Computed values

HfPtS2Se2 [No. 6], two-dimensional (2D) nanosheet, 1L by DFT (LDA) (remark: doubtful) -> ionization energy 5.92 eV
(110) fluorite-type AuGa2 surface, 6.6 Å thick by DFT-PBE -> average distance from each atom to its closest neighbor 2.684 Å, height difference between the highest and lowest nuclei in the film 4.577 Å, shortest nearest-neighbor distance 2.666 Å
lanthanum iridium phosphide LaIrP [No. 109], (110) facet, 5.8 Å thick by DFT-PBEsol -> near-Fermi-level density of states (DOS, window half-width ≈ 0.2 eV) 0.484 states/eV per atom
(11-20) wurtzite InSb surface [No. 186], 9.4 Å thick by MS2 -> ionization energy 4.90 eV; vs lab value: InSb (F-43m): ionisation energy = 4.8 eV (photoemission threshold)
La2SO6 [C2/c], (001) surface, 4.0 Å film by DFT-PBE -> average distance from each atom to its closest neighbor 1.814 Å, height difference between the highest and lowest nuclei in the film 2.208 Å, shortest nearest-neighbor distance 1.487 Å
Hf2V2GeSi [No. 99], vanadium-site Mo (Mo_V), 1 in every 8 substituted by DFT-PBEsol -> lattice parameter along the a axis 3.648 Å, length of lattice vector c 7.170 Å, average distance from the impurity site to the 8 nearest atoms 2.592 Å, volume change per atom 0.618 %
gold indium oxide AuInO2 [No. 166], neutral Au-on-In antisite defect (AuIn), calculated in a cell of 28 atoms by DFT-PBEsol -> near-Fermi-level density of states (DOS, window half-width ≈ 0.4 eV) 0.283 states/eV per atom
yttrium aluminum nitride YAl4N5 [No. 71] by DFT-PBEsol -> cell volume per atom 9.7 Å³ per atom
2H-AgGaO2 [P63/mmc], neutral Ga vacancy, 32-atom cell, from the pure elements by PET-OMat-S (machine-learned potential) -> ΔE_f 7.78 eV
scandium indium nitride ScInN2 [No. 12], (100) facet, 20.6 Å thick by DFT-PBEsol -> surface formation energy 1.03 J m-2
magnesium cadmium zinc oxide Mg2CdZnO4 [No. 156], neutral Zn self-interstitial (Zn_i), 32-atom supercell, referenced to the pure elements by DFT-PBEsol -> ΔE_f 1.98 eV
(11-20) Al2CS surface [No. 160], 6.9 Å thick by HSEsol -> calculated energy gap 1.88 eV
Sr2Sc2CAs2 [No. 187], neutral missing Sc atom (VSc) (6-fold site), calculated in a cell of 28 atoms by DFT-r2SCAN -> near-Fermi-level density of states (DOS, window half-width ≈ 0.4 eV) 0.467 states/eV per atom
tungsten molybdenum silicide WMoSi4 [No. 12], (100) facet, 7.8 Å thick by DFT-PBEsol -> E_vac − E_F 4.50 eV
SnSi3CGe3 [Pmm2], Ga substituting for Sn, 1 in 4 by DFT-r2SCAN -> lattice parameter along the a axis 3.612 Å, lattice parameter b 7.781 Å, length of lattice vector c 5.373 Å, average distance from the impurity site to the 4 nearest atoms 2.468 Å, volume change per atom -2.483 %
Sn5GeN8 [No. 6] by DFT-PBE (remark: doubtful: it includes the strain energy of another functional's geometry) -> formation energy per atom 0.30 eV/atom
cubic Li3Bi [No. 225], Li-site Pb (PbLi) (next to 4 Bi and 4 Li), 1 in every 24 substituted by SevenNet-0 (machine-learned potential) -> energy of substitution 1.44 eV
GaAlPSb [P3m1], (11-20) surface, 12.3 Å film by PBEsol+D3(BJ) -> ionization energy 4.76 eV
Ga3Al2AsSb4 [Imm2], (100) surface, 8.6 Å film by DFT-r2SCAN -> CBM depth below vacuum 4.15 eV
Ru2CoCuAl8 [P4/mmm], neutral Ru vacancy (next to 8 Al and 2 Co), 24-atom cell by DFT-PBE -> near-Fermi-level density of states (DOS, window half-width ≈ 0.4 eV) 0.410 states/eV per atom
rutile GeO2 [P42/mnm] by DFT-PBEsol -> calculated E_g (direct) 1.438 eV; vs lab value: band gap = 4.68 eV (rutile)
(001) orthorhombic BaBr2 surface [No. 62], 14.8 Å thick by DFT-r2SCAN -> CBM depth below vacuum 1.58 eV
Fe2CoNi intermetallic [No. 44], (100) facet, 6.2 Å thick by DFT-r2SCAN -> E_vac − E_F 4.17 eV
tin silicide Sn7Si [No. 215], neutral missing Si atom (VSi), 32-atom simulation cell, Sn-rich chemical potentials by SevenNet-0+D3(BJ) (machine-learned potential) -> ΔE_f 0.48 eV
HfZrAu4 intermetallic [No. 12], (100) facet, 17.4 Å thick by DFT-PBEsol -> surface formation energy 1.80 J m-2
TiCo6Ge6 [P6/mmm] by DFT (LDA) -> near-Fermi-level density of states (DOS, window half-width ≈ 0.4 eV) 0.786 states/eV per atom
In2Te2S [No. 8], In-site Si (SiIn) (next to 1 S and 3 Te), 1 in every 12 substituted by DFT-PBE -> lattice parameter along the a axis 14.23 Å, lattice parameter b 4.301 Å, length of lattice vector c 6.144 Å, average distance from the impurity site to the 4 nearest atoms 2.473 Å, volume change per atom -0.321 %
niobium selenide NbSe2, neutral Nb-on-Se antisite defect (NbSe) in a sheet, calculated in a cell of 36 atoms by DFT-PBE (remark: doubtful) -> E_vac − E_F 5.03 eV
tungsten molybdenum oxide WMoO6 [No. 38], two-dimensional (2D) nanosheet, 1L by rev-vdW-DF2 (remark: doubtful) -> ionization energy 8.21 eV
(100) Cr2PAs surface [No. 31], 4.7 Å thick by PW91 (remark: doubtful) -> calculated energy gap 0.00 eV
AuAgAl [R3m], (11-20) surface, 4.4 Å film by DFT-PBEsol -> near-Fermi-level density of states (DOS, window half-width ≈ 0.2 eV) 0.523 states/eV per atom
GaF3 [Pm-3m] by DFT-PBEsol -> lattice parameter along the a axis 3.779 Å, theoretical density 3.898 g cm⁻³, average distance from each atom to its closest neighbor 1.890 Å, mean separation ⟨d⟩ between gallium and its 6 closest neighbors 1.890 Å; vs lab value: GaF3 (trigonal, R-3c): density = 4.47 g/cm³ (heated in F2 at 630 C)